Compound & Symmetry & System & Method & Remark & Result \\
\hline
cubic LiCl(100)/tetragonal CuAlS$_{2}$(110) & - & - & r2SCAN+rVV10 with HSE06 band edges & - & valence band lineup (LiCl measured from CuAlS$_{2}$) -3.00 eV; conduction band lineup (LiCl measured from CuAlS$_{2}$) 1.76 eV \\
Ca(BF$_{4}$)$_{2}$ (calcium tetrafluoroborate) & #126 & - & r2SCAN meta-GGA & - & crystal density 2.37 g/cm^3; decomposition energy (negative if stable) 10 meV per atom; E$_{coh}$ per atom 5.40 eV atom⁻¹ \\
fcc Ag(110)/cubic ZnGa$_{2}$O$_{4}$(110) stack, lattice match 2 & - & - & r2SCAN+rVV10 & - & shortest interatomic distance across the interface 2.25 Å; interface dipole -0.750 eV \\
zirconium indium nitride (Zr$_{6}$In$_{2}$N) & #225 & (211) face & r2SCAN meta-GGA & - & E$_{surf}$ 1.72 J m⁻² \\
hexagonal LaZn$_{5}$(10-10)/tetragonal InGaP$_{2}$(112) [zincblende (110)] stack & - & - & r2SCAN+rVV10 & - & shortest interatomic distance across the interface 2.58 Å; interface dipole -1.27 eV \\
ZrS$_{2}$/PdS$_{2}$ vdW heterojunction & - & - & r2SCAN+rVV10 with HSE06 band edges & this method failed a lab check: barrier for holes & valence band lineup (PdS$_{2}$ measured from ZrS$_{2}$) 0.716 eV \\
W(110) on top of ζ-Fe2N-structured V$_{2}$C(110) & - & - & r2SCAN+rVV10 & - & interfacial cleavage energy 4.76 J m⁻²; metal–substrate work of adhesion W$_{a}$ (not exceeding 2σ_metal) 4.76 J m⁻²; Young's contact angle 77.5 degrees; equilibrium interfacial distance d$_{0}$ 1.88 Å \\
cubic ScSe(100)/tetragonal Ba$_{2}$CaWO$_{6}$(110) stack & - & - & r2SCAN+rVV10 & this method failed a lab check: work of separation & work of separation (WoS) 0.859 J m⁻² \\
Pm-3m TmMg(110) on Pmc21 AlGaN2(100) [wurtzite (11-20)], fit 3 & - & - & r2SCAN+rVV10 with HSE06 band edges & this method failed a lab check: a barrier's change between two metals on one substrate; 4f levels left out & Schottky barrier Φ$_{n}$ 1.78 eV; Schottky barrier Φ$_{p}$ 2.61 eV \\
cubic InSb(110)/tetragonal Sr$_{4}$P$_{2}$O(001) & - & - & r2SCAN+rVV10 with HSE06 band edges & - & valence band lineup (InSb measured from Sr$_{4}$P$_{2}$O) 0.795 eV \\
titanium tantalum carbide (TiTaC) & #164 & partner: sapphire(0001) & r2SCAN meta-GGA & - & W$_{ad}$ on α-Al2O3(0001) (r2SCAN) 1.31 J m⁻²; r2SCAN adhesion-to-cohesion ratio on (0001) sapphire 0.32; interface energy γ$_{int}$ on (0001) sapphire from r²SCAN 2.60 J m⁻² \\
rhombohedral InSe(0001)/rhombohedral Al$_{2}$O$_{3}$(0001) & - & - & r2SCAN+rVV10 with HSE06 band edges & - & valence band lineup (InSe measured from Al$_{2}$O$_{3}$) 1.60 eV; conduction band lineup (InSe measured from Al$_{2}$O$_{3}$) -5.47 eV \\
intermetallic Y$_{3}$Ni$_{2}$IrAl$_{3}$ & #189 & (21-30) face, non-spin-polarized & r2SCAN meta-GGA & - & E$_{surf}$ 1.54 J m⁻² \\
rhombohedral Ni$_{3}$C(01-12)/cubic SrS(100) stack & - & - & r2SCAN+rVV10 & this method failed a lab check: work of separation & work of separation (WoS) 1.53 J m⁻² \\
Fm-3m Au(110) on F-43m GaAs(110) & - & - & r2SCAN+rVV10 & - & shortest interatomic distance across the interface 2.49 Å; interface dipole 0.419 eV \\
Ta4Ni2O & Fd-3m & - & r2SCAN meta-GGA & - & computed band gap E$_{g}$ 0.00 eV \\
YO (yttrium monoxide) & #166 & - & r2SCAN meta-GGA & - & W$_{adh}$ with Mg(0001) (DFT, r²SCAN) 1.55 J m⁻² \\
P4/mmm TiAlN2(001) [rock salt (100)] on Pm-3n Nb3Sn(100) & - & - & r2SCAN+rVV10 & - & work of separation (WoS) 2.50 J m⁻²; shortest interatomic distance across the interface 2.16 Å; work function difference (TiAlN$_{2}$ minus Nb$_{3}$Sn) -1.97 eV \\
rock-salt LiF(100)/cubic ZnS(110) & - & - & r2SCAN+rVV10 with HSE06 band edges & - & valence band lineup (LiF measured from ZnS) -3.80 eV; conduction band lineup (LiF measured from ZnS) 4.65 eV \\
cubic ZnS(110)/rhombohedral Ga$_{2}$O$_{3}$(01-12) stack & - & - & r2SCAN+rVV10 & - & work of separation (WoS) 0.544 J m⁻²; shortest interatomic distance across the interface 2.00 Å; interface dipole 0.606 eV \\
fcc Cu(110) on top of tetragonal PbF$_{4}$(001), lattice match 2 & - & - & r2SCAN+rVV10 with HSE06 band edges & this method failed a lab check: a barrier's change between two metals on one substrate & Schottky barrier Φ$_{n}$ -0.111 eV; Schottky barrier Φ$_{p}$ 3.87 eV \\
lead hafnium oxide (PbHfO$_{4}$) & #30 & - & r2SCAN meta-GGA & - & shear modulus of elasticity 63 GPa; E 166 GPa \\
Ruddlesden-Popper Ba2SnO4 & I4/mmm & partner: Ag(111), face: (1 0 0) & r2SCAN+rVV10 & - & interfacial adhesion work W$_{adh}$ with Ag(111) at the r²SCAN+rVV10 level 0.76 J m⁻²; wetting ratio W$_{ad}$/2γ with Ag(111) (r²SCAN+rVV10) 0.32; r2SCAN+rVV10 interfacial energy with Ag(111) 1.59 J m⁻² \\
orthorhombic Si$_{2}$N$_{2}$O(010)/tetragonal TeO$_{2}$(101) & - & - & r2SCAN+rVV10 with HSE06 band edges & - & valence band lineup (Si$_{2}$N$_{2}$O measured from TeO$_{2}$) -0.806 eV; conduction band lineup (Si$_{2}$N$_{2}$O measured from TeO$_{2}$) 1.72 eV \\
tetragonal Zr$_{3}$Te(100) on top of tetragonal PbTiO$_{3}$(100) & - & - & r2SCAN+rVV10 with HSE06 band edges & this method failed a lab check: a barrier's change between two metals on one substrate & Schottky barrier Φ$_{n}$ 0.215 eV; Schottky barrier Φ$_{p}$ 2.64 eV \\
TiO$_{2}$(110) (P4$_{2}$/mnm)/β-TeO$_{3}$(12-32) stack & - & - & r2SCAN+rVV10 & - & work of separation (WoS) 0.460 J m⁻²; shortest interatomic distance across the interface 1.86 Å; interface dipole -1.75 eV \\
bcc Cs(110)/tetragonal NbP(101) stack & - & - & r2SCAN+rVV10 & - & shortest interatomic distance across the interface 3.20 Å; work function difference (Cs minus NbP) -3.33 eV \\
β-TeO$_{3}$(0001)/hexagonal WSe$_{2}$(0001) & - & - & r2SCAN+rVV10 with HSE06 band edges & - & valence band lineup (TeO$_{3}$ measured from WSe$_{2}$) -3.19 eV; conduction band lineup (TeO$_{3}$ measured from WSe$_{2}$) -1.46 eV \\
cubic KCl(100)/orthorhombic BaZnOS(010) stack & - & - & r2SCAN+rVV10 & - & work of separation (WoS) 0.268 J m⁻²; shortest interatomic distance across the interface 3.05 Å; interface dipole -1.43 eV \\
Im-3m V(100) on Fm-3m CaS(100) & - & - & r2SCAN+rVV10 & this method failed a lab check: work of separation & work of separation (WoS) 1.15 J m⁻² \\
cubic BaF$_{2}$(111)/orthorhombic CsCuO(010), lattice match 3 & - & - & r2SCAN+rVV10 with HSE06 band edges & - & valence band lineup (BaF$_{2}$ measured from CsCuO) -4.93 eV; conduction band lineup (BaF$_{2}$ measured from CsCuO) 1.72 eV \\
intermetallic Hf$_{2}$NiRu & #225 & - & r2SCAN meta-GGA & - & average volume per atom 16.5 Å3/atom \\